compound  space group  system  functional  remark  result
a-Ta₂O₅ with an OH site density of 4.7 sites/nm²  -  reaction [C2H5O]* + MoCl5 → Cl* + [C2H5O]MoCl4 at a full inhibitor layer of ethanol (bound by EtOH + OH* → C2H5O* + H2O; 4.7 per nm²), lateral cell area: 1.27 nm²  HSE06-D3(BJ)//r2SCAN+rVV10  not checked against measurements; one patch of a glass that a learned potential made; the slab has a lower form  reaction energy to the fully separated products, referenced to the separated reactants -0.14 eV
a-SiO₂ with an OH site density of 4.1 sites/nm²  -  reaction O-H* + Ru(EtCp)2 → O-Ru(EtCp)* + EtCpH (Ru(EtCp)2 = bis(ethylcyclopentadienyl)ruthenium) at a full inhibitor layer of pivalic acid (bound by tBuCOOH + OH* → C5H9O2* + H2O; 2.8 per nm²), less one molecule per cell,, cell footprint 1.45 nm², gas pressure set to 10 Pa  transition-state theory on ωB97M-V//r2SCAN+rVV10  not checked against measurements; an unconfirmed saddle; one patch of a glass that a learned potential made; the separated products may be too high; the slab has a lower form; with estimated vibrations  log₁₀ of the net reaction rate per surface site (s⁻¹) at 150 °C, side reactions ignored -19.6; log₁₀ of the net reaction rate per surface site (s⁻¹) at 250 °C, side reactions ignored -16.2; log₁₀ of the net reaction rate per surface site (s⁻¹) at 350 °C, side reactions ignored -14.0
ZrC  Fm-3m  H at a vacancy trap on the Zr sublattice, H with 5 Zr in its coordination shell, host C pushed out of the lattice sites  DFT-r2SCAN  not checked against measurements; the lone vacancy reconstructs, with host C displaced off the lattice sites  vacancy trapping energy of interstitial hydrogen neglecting zero-point energy (positive when trapping is favorable) 1.75 eV; vacancy trapping energy of interstitial hydrogen with zero-point correction (positive when trapping is favorable) 1.90 eV
(Gd, Nb) co-doped monoclinic ZrO₂ (P21/c) with 3.12% Gd and 3.12% Nb on the cation sites  -  0 GPa, Zr₃₀GdNbO₆₄ quasirandom supercell, single configuration  r2SCAN+rVV10  -  effective coordination number of Gd 6.8; mean Gd bond length 2.282 Å; effective coordination number of Zr 6.7; mean Zr bond length 2.143 Å; effective coordination number of Nb 6.4; mean Nb bond length 2.044 Å
Co(CO)₃(NO) on clean Mo(110)  -  associative (non-dissociative) adsorption at 0.89 nm⁻²  r2SCAN+rVV10  -  largest change in carbon-oxygen bond length on adsorption 0.184 Å
Si-doped t-HfO₂ (P42/nmc, 12.5% cation substitution, dopants clustered on adjacent sites)  -  no external stress, supercell composition Hf₂₈Si₄O₆₄  r2SCAN+rVV10  the tetragonal cell is distorted, and is tetragonal only on average  average Bader charge per Si atom 3.32 e; average Bader charge per Hf atom 2.74 e; average Bader charge per O atom -1.41 e
amorphous InGaZnO4  -  O atom (bonded to 1 Ga and 2 Zn; to 1 In, 1 Ga and 2 Zn without the defect; 3.03 Å from the defect) at interstitial H (charge -1; as H on metal; nearest metals Zn at 1.7 Å, Zn at 1.7 Å, Ga at 2.2 Å, In at 2.8 Å and In at 3.0 Å)  DFT-r2SCAN  not checked against measurements; a learned potential made the glass; usually not the lowest form at this charge; without the cell's charged background, about 0.2 eV higher per unit of positive charge; with the core hole its sign may differ  initial-state O 1s binding energy relative to the average for oxygen in the defect-free film -0.14 eV; O 1s binding energy shift in the initial-state approximation, relative to the same atom without the defect -0.14 eV
the gas-phase ion-pair formation e⁻ + CHF2CHF2 → CHF2CHF⁺ + F⁻ + e⁻  -  parent molecule: 1,1,2,2-tetrafluoroethane  PBE0-D3(BJ)//ωB97X-D3(BJ)  not checked against measurements  0 K thermochemical limit for the reaction 11.05 eV